First-principles data

Task: estimate the LAK on r2SCAN geometries result for the perfect 1/3⟨11-20⟩ basal screw dislocation in hexagonal InN (P63mc, no. 186) (Burgers vector 1/3⟨11-20⟩, line along ⟨11-20⟩, core structure: glide set, reconstructed with a double period, dipole array with cores 17 Å apart) (remark: the same calculation in r2SCAN missed its lab check; a filled level lies in the conduction band, which a lone core would probably empty).
Answer: core energy above that of the lowest structure in r2SCAN 0.154 eV/Å

Task: estimate the HSE06 on r2SCAN geometries result for the screw-oriented perfect dislocation in cubic Ge (Fd-3m, no. 227) (Burgers vector 1/2⟨110⟩, line along ⟨110⟩, core structure: glide set, reconstructed with a double period, dipole array with cores 20 Å apart) (remark: the same calculation in r2SCAN missed its lab check; the lowest core is split in two, so its energy depends on the cell).
Answer: core energy above that of the lowest structure in r2SCAN 0.069 eV/Å

Q: What does dielectric-dependent r2SCAN hybrid on r2SCAN geometries give for the Frank partial of vacancy type in BAs (F-43m) (Burgers vector 1/3⟨111⟩, line along ⟨110⟩, fault plane (111), core structure: 5/7 ring, with every atom fourfold, dipole array with cores 14 Å apart) (remark: the same calculation in r2SCAN missed its lab check; the cell has little or no gap, so it may not be converged; an electronic state is unsure; the structures' cores lie at unlike spacings)?
A: The core energy above that of the lowest structure in r2SCAN (mean of the As and B cores) is 0.398 eV/Å.

Task: estimate the HSE06 on r2SCAN geometries result for the 30° Shockley partial in C (Fd-3m) (Burgers vector 1/6⟨112⟩, line along ⟨110⟩, glide plane (111), core structure: shuffle set, without the glide set's core column, dipole array with cores 12 Å apart) (remark: the same calculation in r2SCAN missed its lab check).
Answer: core energy above that of the lowest structure in r2SCAN 1.323 eV/Å

Task: estimate the r2SCAN meta-GGA result for the 30° Shockley partial dislocation in cubic GaSb (F-43m, no. 216) (Burgers vector 1/6⟨112⟩, line along ⟨110⟩, glide plane (111), core structure: Ga core: glide set, with its core atoms paired along the line; Sb core: glide set, unreconstructed, dipole array with cores 21 Å apart) (remark: this method missed its lab check; the cell has little or no gap, so it may not be converged; the structures' cores lie at unlike spacings).
Answer: core energy above that of the lowest structure in r2SCAN (mean of the Ga and Sb cores) 0.044 eV/Å

Task: estimate the HSE06 on r2SCAN geometries result for the screw-oriented perfect dislocation in cubic InP (F-43m, no. 216) (Burgers vector 1/2⟨110⟩, line along ⟨110⟩, core structure: shuffle set, in the middle of a six-membered ring, dipole array with cores 20 Å apart) (remark: the same calculation in r2SCAN missed its lab check).
Answer: core energy above that of the lowest structure in r2SCAN 0.017 eV/Å

Q: What does r2SCAN meta-GGA give for the Frank partial at the edge of a vacancy-type faulted loop in cubic Si (Fd-3m, no. 227) (Burgers vector 1/3⟨111⟩, line along ⟨110⟩, fault plane (111), core structure: 5/7 ring, with every atom fourfold, dipole array with cores 16 Å apart) (remark: this method missed its lab check; the structures' cores lie at unlike spacings)?
A: The core energy above that of the lowest structure in r2SCAN is 0.073 eV/Å.

Q: What does HSE06 on r2SCAN geometries give for the screw-oriented perfect dislocation in cubic AsIn (F-43m, no. 216) (Burgers vector 1/2⟨110⟩, line along ⟨110⟩, core structure: shuffle set, in the middle of a six-membered ring, dipole array with cores 21 Å apart) (remark: the same calculation in r2SCAN missed its lab check; the cell has little or no gap, so it may not be converged; the lowest core is split in two, so its energy depends on the cell)?
A: The core energy above that of the lowest structure in r2SCAN is 0.027 eV/Å.

Q: What does r2SCAN meta-GGA give for the 90° Shockley partial dislocation in cubic SZn (F-43m, no. 216) (Burgers vector 1/6⟨112⟩, line along ⟨110⟩, glide plane (111), core structure: glide set, unreconstructed, dipole array with cores 18 Å apart) (remark: this method missed its lab check)?
A: The core energy above that of the lowest structure in r2SCAN (mean of the S and Zn cores) is 0.006 eV/Å.

Q: What does r2SCAN meta-GGA give for the 90° Shockley partial dislocation in cubic AsGa (F-43m, no. 216) (Burgers vector 1/6⟨112⟩, line along ⟨110⟩, glide plane (111), core structure: glide set, with the single-period reconstruction, dipole array with cores 20 Å apart) (remark: this method missed its lab check; the cell has little or no gap, so it may not be converged)?
A: The core energy above that of the lowest structure in r2SCAN (mean of the As and Ga cores) is 0.042 eV/Å.

Q: What does HSE06 on r2SCAN geometries give for the Frank partial at the edge of a vacancy-type faulted loop in cubic BP (F-43m, no. 216) (Burgers vector 1/3⟨111⟩, line along ⟨110⟩, fault plane (111), core structure: 5/7 ring, with every atom fourfold, dipole array with cores 13 Å apart) (remark: the same calculation in r2SCAN missed its lab check; the cell has little or no gap, so it may not be converged; an electronic state is unsure; the structures' cores lie at unlike spacings)?
A: The core energy above that of the lowest structure in r2SCAN (mean of the B and P cores) is 0.377 eV/Å.

Task: estimate the HSE06 on r2SCAN geometries result for the 90° Shockley partial dislocation in cubic SeZn (F-43m, no. 216) (Burgers vector 1/6⟨112⟩, line along ⟨110⟩, glide plane (111), core structure: glide set, unreconstructed, dipole array with cores 19 Å apart) (remark: the same calculation in r2SCAN missed its lab check; the structures' cores lie at unlike spacings).
Answer: core energy above that of the lowest structure in r2SCAN (mean of the Se and Zn cores) 0.005 eV/Å

Task: estimate the r2SCAN meta-GGA result for the perfect dislocation of 60° character in cubic TeZn (F-43m, no. 216) (Burgers vector 1/2⟨110⟩, line along ⟨110⟩, glide plane (111), core structure: glide set, with a 5/7 ring and a single period, dipole array with cores 21 Å apart) (remark: this method missed its lab check; the cell has little or no gap, so it may not be converged; depends a little on where the elastic correction puts the line; the structures' cores lie at unlike spacings).
Answer: core energy above that of the lowest structure in r2SCAN (mean of the Te and Zn cores) 0.066 eV/Å